Simulation summary

## In$_{3}$SbS$_{6}$ (P2$_{1}$/m)
r2SCAN + spin-orbit coupling results
undoped Seebeck coefficient at 900 K: -612 uV/K

## SrCuScSe$_{3}$ (P2$_{1}$/m)
r2SCAN + spin-orbit coupling results
remark: The undoped crystal's own electrons and holes change the coefficient by 10 μV/K or more up to 10¹⁸ per cm³ at 600 K and up to 10¹⁹ at 900 K, and the second set's often at heavier doping and lower temperature too. Those values, of which some even have their sign reversed, hang on the gap, and on giving electrons and holes the same relaxation time. r2SCAN usually makes a gap too narrow. HSE06 gives these bands a gap of 1.27 eV
undoped Seebeck coefficient at 300 K: -233 uV/K
undoped Seebeck coefficient at 600 K: -153 uV/K
undoped Seebeck coefficient at 900 K: -121 uV/K

## AgCdInSe$_{3}$ (Cm)
HSE06 + spin-orbit coupling results
undoped Seebeck coefficient at 600 K: -387 uV/K
undoped Seebeck coefficient at 900 K: -262 uV/K

## AlSiTe (R-3m)
HSE06 + spin-orbit coupling results
a-axis Seebeck coefficient α$_{a}$ (undoped, T = 900 K): -370 uV/K
intrinsic Seebeck coefficient along the c axis at 900 K: 573 uV/K

## WMo2Se4S2 (P3m1)
HSE06 + spin-orbit coupling results
a-axis Seebeck coefficient α$_{a}$ (undoped, T = 600 K): -489 uV/K
a-axis Seebeck coefficient α$_{a}$ (undoped, T = 900 K): -322 uV/K

## ordered In$_{0.5}$Al$_{0.5}$Sb (P$\bar{4}$m2)
HSE06 + spin-orbit coupling results
a-axis Seebeck coefficient α$_{a}$ (undoped, T = 600 K): -441 uV/K
a-axis Seebeck coefficient α$_{a}$ (undoped, T = 900 K): -304 uV/K
intrinsic Seebeck coefficient along the c axis at 600 K: -457 uV/K
intrinsic Seebeck coefficient along the c axis at 900 K: -289 uV/K

## CdSiAsP (I2$_{1}$2$_{1}$2$_{1}$)
HSE06 + spin-orbit coupling results
a-axis Seebeck coefficient α$_{a}$ (undoped, T = 900 K): -346 uV/K
Seebeck tensor component S$_{bb}$ at 900 K without doping: -394 uV/K
intrinsic Seebeck coefficient along the c axis at 900 K: -224 uV/K

## ZnRh2O4 (Fd-3m)
r2SCAN + spin-orbit coupling results
remark: The undoped crystal's own electrons and holes change the coefficient by 10 μV/K or more up to 10¹⁸ per cm³ at 900 K, and the second set's often at heavier doping and lower temperature too. Those values hang on the gap, and on giving electrons and holes the same relaxation time. r2SCAN usually makes a gap too narrow. HSE06 gives these bands a gap of 2.92 eV
undoped Seebeck coefficient at 900 K: -710 uV/K